First-principles data

## rubidium sodium bismuth fluoride RbNa2BiF6 in R3
r²SCAN results
electron mass (in the ab plane): 1.3 m_e
electron mass (along c): 0.62 m_e

## CaTiTaIr2 in I-4m2
r²SCAN results
reflectance (450 nm): 42 %
reflectance (550 nm): 42 %
reflectance (633 nm): 41 %
reflectance (650 nm): 42 %